Relaxed structures from a DFT study of atomic I adsorbed on Si-terminated NbSi2(10-12) precovered with 5.2 I per nm²

They can include metastable forms and reference structures, such as a clean host or a free molecule. Learned potentials proposed many of the starting structures, and made any amorphous part.

A slab (I9Nb27Si60), relaxed in rev-vdW-DF2 with the first 45 atoms held:
96
Lattice="14.3393 0 0 -4.658 10.7008 0 0 0 22.5" pbc="T T F"
Si 10.837 1.617 6
Si 6.56 2.243 6.037
Si -0.275 5.184 6
Si 9.787 5.81 6.037
Si 2.952 8.751 6
Si -1.325 9.377 6.037
Si 13.782 0.504 6.487
Si 2.67 4.071 6.487
Si 5.897 7.638 6.487
Nb 8.364 0.541 6.881
Si 4.105 1.081 6.863
Nb 11.592 4.108 6.881
Si 7.332 4.648 6.863
Nb 0.479 7.674 6.881
Si 10.559 8.215 6.863
Nb 0.284 2.986 7.313
Nb 3.511 6.553 7.313
Nb 6.738 10.12 7.313
Nb 1.702 0.082 7.744
Nb 4.929 3.648 7.744
Nb 8.156 7.215 7.744
Si 9.119 3.031 7.763
Si -1.993 6.598 7.763
Si 1.234 10.165 7.763
Si 12.238 1.901 8.138
Si 1.126 5.468 8.138
Si 4.353 9.035 8.138
Si 6.803 2.023 8.588
Si 2.526 2.649 8.626
Si 10.03 5.59 8.588
Si 5.753 6.216 8.626
Si -1.082 9.157 8.588
Si 8.981 9.783 8.626
Si 9.748 0.911 9.076
Si -1.364 4.478 9.076
Si 1.863 8.045 9.076
Nb 4.331 0.947 9.47
Si 0.071 1.487 9.451
Nb 7.558 4.514 9.47
Si 3.298 5.054 9.451
Nb 10.785 8.081 9.47
Si 6.525 8.621 9.451
Nb 10.589 3.393 9.901
Nb -0.523 6.96 9.901
Nb 2.704 10.526 9.901
Nb 12.012 0.501 10.284
Si 5.093 3.433 10.326
Nb 0.9 4.069 10.284
Si 8.321 7 10.326
Nb 4.127 7.636 10.284
Si -2.792 10.567 10.326
Si 8.223 2.296 10.705
Si 11.45 5.863 10.705
Si 0.338 9.43 10.705
Si 12.838 3.069 11.15
Si 4.953 10.203 11.15
Si 2.687 2.413 11.243
Si 5.914 5.98 11.243
Si 1.725 6.636 11.15
Si 9.141 9.547 11.243
Si 5.732 1.31 11.753
Si 8.959 4.877 11.753
Si -2.153 8.444 11.753
Nb 0.275 1.387 11.995
Nb 3.503 4.954 11.995
Nb 6.73 8.521 11.995
Si 10.474 1.854 12.178
Si -0.638 5.421 12.177
Si 2.589 8.989 12.177
Nb 3.351 0.206 12.439
Nb 6.578 3.773 12.439
Nb 9.805 7.34 12.439
Nb 8.006 0.812 12.84
Nb 11.233 4.379 12.841
Nb 0.121 7.946 12.84
Si 12.276 0.362 12.908
Si 1.165 3.93 12.907
Si 4.392 7.497 12.907
Si 4.217 2.757 13.112
Si 7.444 6.324 13.112
Si -3.668 9.891 13.112
Si 8.913 3.112 13.52
Si -2.198 6.678 13.52
Si 1.029 10.245 13.519
Si -1.088 2.908 13.74
Si 2.137 6.472 13.741
Si 5.361 10.037 13.739
I 3.166 1.52 15.114
I 6.392 5.086 15.114
I 9.619 8.653 15.114
I 6.942 0.447 15.562
I 10.168 4.012 15.563
I -0.944 7.581 15.562
I -0.658 2.267 16.168
I 2.568 5.832 16.168
I 5.796 9.402 16.167

A slab (I9Nb27Si60), relaxed in rev-vdW-DF2 with the first 45 atoms held:
96
Lattice="14.3393 0 0 -4.658 10.7008 0 0 0 22.5" pbc="T T F"
Si 10.837 1.617 6
Si 6.56 2.243 6.037
Si -0.275 5.184 6
Si 9.787 5.81 6.037
Si 2.952 8.751 6
Si -1.325 9.377 6.037
Si 13.782 0.504 6.487
Si 2.67 4.071 6.487
Si 5.897 7.638 6.487
Nb 8.364 0.541 6.881
Si 4.105 1.081 6.863
Nb 11.592 4.108 6.881
Si 7.332 4.648 6.863
Nb 0.479 7.674 6.881
Si 10.559 8.215 6.863
Nb 0.284 2.986 7.313
Nb 3.511 6.553 7.313
Nb 6.738 10.12 7.313
Nb 1.702 0.082 7.744
Nb 4.929 3.648 7.744
Nb 8.156 7.215 7.744
Si 9.119 3.031 7.763
Si -1.993 6.598 7.763
Si 1.234 10.165 7.763
Si 12.238 1.901 8.138
Si 1.126 5.468 8.138
Si 4.353 9.035 8.138
Si 6.803 2.023 8.588
Si 2.526 2.649 8.626
Si 10.03 5.59 8.588
Si 5.753 6.216 8.626
Si -1.082 9.157 8.588
Si 8.981 9.783 8.626
Si 9.748 0.911 9.076
Si -1.364 4.478 9.076
Si 1.863 8.045 9.076
Nb 4.331 0.947 9.47
Si 0.071 1.487 9.451
Nb 7.558 4.514 9.47
Si 3.298 5.054 9.451
Nb 10.785 8.081 9.47
Si 6.525 8.621 9.451
Nb 10.589 3.393 9.901
Nb -0.523 6.96 9.901
Nb 2.704 10.526 9.901
Nb 12.012 0.502 10.285
Si 5.092 3.433 10.327
Nb 0.9 4.068 10.284
Si 8.321 7 10.326
Nb 4.127 7.636 10.285
Si -2.792 10.567 10.327
Si 8.223 2.296 10.705
Si 11.45 5.863 10.705
Si 0.337 9.43 10.705
Si 12.837 3.069 11.15
Si 1.725 6.637 11.15
Si 4.952 10.204 11.15
Si 2.688 2.413 11.242
Si 5.914 5.981 11.242
Si 9.141 9.547 11.243
Si 5.732 1.31 11.752
Si 8.959 4.877 11.753
Si -2.153 8.444 11.752
Nb 0.275 1.387 11.994
Nb 3.503 4.954 11.995
Nb 6.729 8.521 11.994
Si 10.473 1.856 12.175
Si -0.639 5.423 12.177
Si 2.589 8.989 12.178
Nb 3.351 0.206 12.439
Nb 6.578 3.774 12.439
Nb 9.805 7.34 12.439
Nb 8.005 0.812 12.84
Nb 11.232 4.379 12.84
Nb 0.12 7.946 12.84
Si 12.273 0.365 12.908
Si 1.161 3.93 12.908
Si 4.39 7.498 12.908
Si 4.218 2.757 13.11
Si 7.444 6.323 13.111
Si -3.667 9.891 13.11
Si 8.913 3.111 13.519
Si -2.2 6.679 13.519
Si 1.028 10.246 13.519
Si -1.092 2.907 13.74
Si 2.134 6.473 13.739
Si 5.359 10.039 13.739
I 3.166 1.522 15.113
I 6.393 5.087 15.114
I 9.62 8.656 15.113
I 6.941 0.445 15.562
I 10.168 4.012 15.562
I -0.943 7.577 15.562
I -0.658 2.269 16.167
I 2.567 5.836 16.168
I 5.793 9.402 16.167

A slab (I9Nb27Si60), relaxed in rev-vdW-DF2 with the first 45 atoms held:
96
Lattice="14.3393 0 0 -4.658 10.7008 0 0 0 22.5" pbc="T T F"
Si 10.837 1.617 6
Si 6.56 2.243 6.037
Si -0.275 5.184 6
Si 9.787 5.81 6.037
Si 2.952 8.751 6
Si -1.325 9.377 6.037
Si 13.782 0.504 6.487
Si 2.67 4.071 6.487
Si 5.897 7.638 6.487
Nb 8.364 0.541 6.881
Si 4.105 1.081 6.863
Nb 11.592 4.108 6.881
Si 7.332 4.648 6.863
Nb 0.479 7.674 6.881
Si 10.559 8.215 6.863
Nb 0.284 2.986 7.313
Nb 3.511 6.553 7.313
Nb 6.738 10.12 7.313
Nb 1.702 0.082 7.744
Nb 4.929 3.648 7.744
Nb 8.156 7.215 7.744
Si 9.119 3.031 7.763
Si -1.993 6.598 7.763
Si 1.234 10.165 7.763
Si 12.238 1.901 8.138
Si 1.126 5.468 8.138
Si 4.353 9.035 8.138
Si 6.803 2.023 8.588
Si 2.526 2.649 8.626
Si 10.03 5.59 8.588
Si 5.753 6.216 8.626
Si -1.082 9.157 8.588
Si 8.981 9.783 8.626
Si 9.748 0.911 9.076
Si -1.364 4.478 9.076
Si 1.863 8.045 9.076
Nb 4.331 0.947 9.47
Si 0.071 1.487 9.451
Nb 7.558 4.514 9.47
Si 3.298 5.054 9.451
Nb 10.785 8.081 9.47
Si 6.525 8.621 9.451
Nb 10.589 3.393 9.901
Nb -0.523 6.96 9.901
Nb 2.704 10.526 9.901
Nb 12.012 0.502 10.284
Si 5.093 3.433 10.326
Nb 0.9 4.069 10.284
Si 8.32 7 10.326
Nb 4.127 7.635 10.284
Si -2.792 10.567 10.326
Si 8.223 2.296 10.705
Si 11.45 5.863 10.705
Si 0.338 9.43 10.705
Si 1.725 6.636 11.15
Si 2.687 2.413 11.243
Si 12.838 3.069 11.15
Si 5.914 5.981 11.243
Si 9.141 9.547 11.243
Si 4.953 10.203 11.15
Si 5.732 1.31 11.753
Si 8.959 4.877 11.753
Si -2.153 8.444 11.753
Nb 0.276 1.387 11.995
Nb 3.503 4.954 11.995
Nb 6.73 8.521 11.995
Si 10.474 1.855 12.176
Si -0.638 5.421 12.177
Si 2.589 8.988 12.177
Nb 3.351 0.206 12.439
Nb 6.578 3.773 12.439
Nb 9.805 7.34 12.439
Nb 8.006 0.812 12.84
Nb 11.233 4.379 12.84
Nb 0.121 7.946 12.84
Si 12.277 0.363 12.907
Si 1.164 3.929 12.908
Si 4.392 7.495 12.907
Si 4.217 2.757 13.112
Si 7.444 6.324 13.112
Si -3.668 9.89 13.112
Si 8.914 3.111 13.52
Si -2.199 6.679 13.52
Si 1.028 10.246 13.52
Si -1.092 2.904 13.74
Si 2.136 6.473 13.739
Si 5.366 10.041 13.741
I 3.165 1.519 15.114
I 6.393 5.086 15.114
I 9.62 8.654 15.114
I 6.941 0.446 15.563
I 10.169 4.014 15.562
I -0.944 7.58 15.562
I -0.659 2.266 16.168
I 2.569 5.835 16.167
I 5.796 9.4 16.169

A slab (I9Nb27Si60), relaxed in rev-vdW-DF2 with the first 45 atoms held:
96
Lattice="14.3393 0 0 -4.658 10.7008 0 0 0 22.5" pbc="T T F"
Si 10.837 1.617 6
Si 6.56 2.243 6.037
Si -0.275 5.184 6
Si 9.787 5.81 6.037
Si 2.952 8.751 6
Si -1.325 9.377 6.037
Si 13.782 0.504 6.487
Si 2.67 4.071 6.487
Si 5.897 7.638 6.487
Nb 8.364 0.541 6.881
Si 4.105 1.081 6.863
Nb 11.592 4.108 6.881
Si 7.332 4.648 6.863
Nb 0.479 7.674 6.881
Si 10.559 8.215 6.863
Nb 0.284 2.986 7.313
Nb 3.511 6.553 7.313
Nb 6.738 10.12 7.313
Nb 1.702 0.082 7.744
Nb 4.929 3.648 7.744
Nb 8.156 7.215 7.744
Si 9.119 3.031 7.763
Si -1.993 6.598 7.763
Si 1.234 10.165 7.763
Si 12.238 1.901 8.138
Si 1.126 5.468 8.138
Si 4.353 9.035 8.138
Si 6.803 2.023 8.588
Si 2.526 2.649 8.626
Si 10.03 5.59 8.588
Si 5.753 6.216 8.626
Si -1.082 9.157 8.588
Si 8.981 9.783 8.626
Si 9.748 0.911 9.076
Si -1.364 4.478 9.076
Si 1.863 8.045 9.076
Nb 4.331 0.947 9.47
Si 0.071 1.487 9.451
Nb 7.558 4.514 9.47
Si 3.298 5.054 9.451
Nb 10.785 8.081 9.47
Si 6.525 8.621 9.451
Nb 10.589 3.393 9.901
Nb -0.523 6.96 9.901
Nb 2.704 10.526 9.901
Nb 12.007 0.51 10.291
Si 5.11 3.446 10.321
Nb 0.895 4.077 10.292
Si 8.337 7.013 10.32
Nb 4.122 7.644 10.292
Si -2.775 10.58 10.32
Si 8.244 2.282 10.714
Si 11.471 5.849 10.714
Si 0.359 9.416 10.714
Si 12.832 3.096 11.173
Si 1.721 6.664 11.174
Si 4.948 10.231 11.174
Si 2.698 2.437 11.252
Si 5.925 6.003 11.253
Si 9.153 9.571 11.254
Si 5.779 1.359 11.71
Si 9.006 4.926 11.71
Si -2.106 8.493 11.71
Nb 0.293 1.415 11.989
Nb 3.52 4.981 11.99
Nb 6.747 8.548 11.989
Si 10.481 1.864 12.201
Si -0.631 5.431 12.201
Si 2.596 8.998 12.202
Nb 3.432 0.238 12.382
Nb 6.659 3.805 12.383
Nb 9.886 7.372 12.383
Si 12.246 0.248 12.912
Nb 8.038 0.894 12.93
Si 1.132 3.815 12.912
Nb 11.266 4.461 12.93
Si 4.361 7.381 12.912
Nb 0.153 8.028 12.93
Si 4.299 2.799 13.077
Si 7.526 6.366 13.078
Si -3.586 9.933 13.077
Si 9.035 3.217 13.617
Si -2.078 6.785 13.617
Si 1.149 10.352 13.617
Si 12.93 2.526 13.717
Si 1.815 6.091 13.717
Si 5.043 9.658 13.717
I 3.507 1.472 15.113
I 6.735 5.039 15.113
I 9.962 8.606 15.113
I 8.557 1.704 15.729
I 11.783 5.269 15.729
I 0.671 8.838 15.729
I 13.452 1.843 16.117
I 2.336 5.411 16.118
I 5.566 8.977 16.117

A slab (I9Nb27Si60), relaxed in rev-vdW-DF2 with the first 45 atoms held:
96
Lattice="14.3393 0 0 -4.658 10.7008 0 0 0 22.5" pbc="T T F"
Si 10.837 1.617 6
Si 6.56 2.243 6.037
Si -0.275 5.184 6
Si 9.787 5.81 6.037
Si 2.952 8.751 6
Si -1.325 9.377 6.037
Si 13.782 0.504 6.487
Si 2.67 4.071 6.487
Si 5.897 7.638 6.487
Nb 8.364 0.541 6.881
Si 4.105 1.081 6.863
Nb 11.592 4.108 6.881
Si 7.332 4.648 6.863
Nb 0.479 7.674 6.881
Si 10.559 8.215 6.863
Nb 0.284 2.986 7.313
Nb 3.511 6.553 7.313
Nb 6.738 10.12 7.313
Nb 1.702 0.082 7.744
Nb 4.929 3.648 7.744
Nb 8.156 7.215 7.744
Si 9.119 3.031 7.763
Si -1.993 6.598 7.763
Si 1.234 10.165 7.763
Si 12.238 1.901 8.138
Si 1.126 5.468 8.138
Si 4.353 9.035 8.138
Si 6.803 2.023 8.588
Si 2.526 2.649 8.626
Si 10.03 5.59 8.588
Si 5.753 6.216 8.626
Si -1.082 9.157 8.588
Si 8.981 9.783 8.626
Si 9.748 0.911 9.076
Si -1.364 4.478 9.076
Si 1.863 8.045 9.076
Nb 4.331 0.947 9.47
Si 0.071 1.487 9.451
Nb 7.558 4.514 9.47
Si 3.298 5.054 9.451
Nb 10.785 8.081 9.47
Si 6.525 8.621 9.451
Nb 10.589 3.393 9.901
Nb -0.523 6.96 9.901
Nb 2.704 10.526 9.901
Nb 12.012 0.502 10.285
Si 5.093 3.433 10.326
Nb 0.9 4.069 10.285
Si 8.32 7 10.326
Nb 4.127 7.636 10.285
Si -2.792 10.567 10.326
Si 8.223 2.296 10.706
Si 11.45 5.863 10.706
Si 0.338 9.43 10.706
Si 12.837 3.069 11.15
Si 2.688 2.413 11.241
Si 5.915 5.98 11.241
Si 1.725 6.636 11.15
Si 9.142 9.547 11.241
Si 4.952 10.203 11.15
Si 5.732 1.31 11.753
Si 8.959 4.877 11.753
Si -2.153 8.444 11.753
Nb 0.277 1.387 11.994
Nb 3.503 4.954 11.994
Nb 6.73 8.521 11.994
Si 10.474 1.855 12.177
Si -0.639 5.422 12.177
Si 2.588 8.989 12.177
Nb 3.351 0.206 12.439
Nb 6.578 3.773 12.439
Nb 9.805 7.34 12.439
Nb 8.005 0.812 12.84
Nb 11.232 4.379 12.84
Nb 0.12 7.946 12.84
Si 12.275 0.36 12.907
Si 1.161 3.927 12.907
Si 4.389 7.494 12.907
Si 4.217 2.756 13.111
Si 7.444 6.323 13.111
Si -3.668 9.89 13.111
Si 8.913 3.111 13.519
Si -2.2 6.679 13.52
Si 1.027 10.246 13.519
Si -1.098 2.899 13.738
Si 2.13 6.467 13.738
Si 5.358 10.036 13.738
I 3.165 1.521 15.114
I 6.393 5.088 15.114
I 9.62 8.654 15.114
I 6.942 0.445 15.562
I 10.169 4.012 15.562
I -0.943 7.578 15.562
I -0.667 2.26 16.166
I 2.56 5.826 16.165
I 5.788 9.394 16.165

A slab (I8Nb27Si60), relaxed in rev-vdW-DF2 with the first 45 atoms held:
95
Lattice="14.3393 0 0 -4.658 10.7008 0 0 0 22.5" pbc="T T F"
Si 10.837 1.617 6
Si 6.56 2.243 6.037
Si -0.275 5.184 6
Si 9.787 5.81 6.037
Si 2.952 8.751 6
Si -1.325 9.377 6.037
Si 13.782 0.504 6.487
Si 2.67 4.071 6.487
Si 5.897 7.638 6.487
Nb 8.364 0.541 6.881
Si 4.105 1.081 6.863
Nb 11.592 4.108 6.881
Si 7.332 4.648 6.863
Nb 0.479 7.674 6.881
Si 10.559 8.215 6.863
Nb 0.284 2.986 7.313
Nb 3.511 6.553 7.313
Nb 6.738 10.12 7.313
Nb 1.702 0.082 7.744
Nb 4.929 3.648 7.744
Nb 8.156 7.215 7.744
Si 9.119 3.031 7.763
Si -1.993 6.598 7.763
Si 1.234 10.165 7.763
Si 12.238 1.901 8.138
Si 1.126 5.468 8.138
Si 4.353 9.035 8.138
Si 6.803 2.023 8.588
Si 2.526 2.649 8.626
Si 10.03 5.59 8.588
Si 5.753 6.216 8.626
Si -1.082 9.157 8.588
Si 8.981 9.783 8.626
Si 9.748 0.911 9.076
Si -1.364 4.478 9.076
Si 1.863 8.045 9.076
Nb 4.331 0.947 9.47
Si 0.071 1.487 9.451
Nb 7.558 4.514 9.47
Si 3.298 5.054 9.451
Nb 10.785 8.081 9.47
Si 6.525 8.621 9.451
Nb 10.589 3.393 9.901
Nb -0.523 6.96 9.901
Nb 2.704 10.526 9.901
Nb 12.015 0.505 10.285
Si 5.095 3.434 10.323
Nb 0.9 4.069 10.287
Si 8.325 7 10.322
Nb 4.123 7.628 10.281
Si -2.793 10.567 10.326
Si 8.225 2.292 10.707
Si 11.451 5.865 10.703
Si 0.335 9.43 10.706
Si 12.839 3.071 11.149
Si 1.725 6.636 11.147
Si 4.945 10.18 11.12
Si 2.688 2.411 11.24
Si 5.913 5.979 11.24
Si 9.14 9.543 11.237
Si 5.724 1.312 11.742
Si 8.966 4.876 11.744
Si -2.152 8.444 11.749
Nb 0.275 1.387 11.993
Nb 3.502 4.955 11.993
Nb 6.732 8.514 11.998
Si 10.489 1.862 12.183
Si -0.64 5.426 12.175
Si 2.596 8.995 12.18
Nb 3.346 0.207 12.442
Nb 6.578 3.775 12.438
Nb 9.806 7.339 12.435
Nb 11.235 4.383 12.839
Nb 0.118 7.945 12.841
Si 12.303 0.379 12.908
Nb 7.985 0.831 12.864
Si 1.161 3.933 12.909
Si 4.367 7.457 12.911
Si 4.216 2.76 13.111
Si 7.456 6.315 13.101
Si -3.678 9.885 13.112
Si 8.915 3.129 13.514
Si -2.204 6.685 13.514
Si 5.302 10.043 13.523
Si 1.02 10.239 13.515
Si -1.076 2.926 13.738
Si 2.094 6.432 13.736
I 3.153 1.525 15.11
I 6.398 5.085 15.118
I 9.581 8.64 15.127
I 6.903 0.467 15.587
I 10.171 4.036 15.561
I -0.961 7.596 15.559
I -0.661 2.285 16.174
I 2.546 5.816 16.174
